Crystal & Symmetry & Case & Theory & Result \\
\hline
TlSbTe$_{2}$ & R-3m & - & HSE06 with spin-orbit coupling & decrease in the HSE06 bandgap on including SOC 0.32 eV \\
PaAl$_{8}$ & I4/mmm & - & DFT-r2SCAN & theoretical band gap 0.00 eV \\
LaRhP & I4$_{1}$md & temperature: 1200 & PET-MAD & mean α$_{L}$ (300–1200 K) from uMLIP molecular dynamics 10.7 ppm/°C; max-to-min spread Δα of the unit-cell axial expansivities between 300 and 1200 K in MD simulations using a universal potential 1.0 ppm/°C \\
Co$_{2}$Ni & C2/c & - & DFT-r2SCAN & site magnetic moment (max.) 1.98 Bohr magnetons; μ_0M_s 1.60 T; absolute DOS spin polarization at E$_{F}$ 66 %; magnetic energy difference ΔE = E$_{other}$ − E$_{FM}$ (lowest-energy other order) 129 meV per magnetic atom \\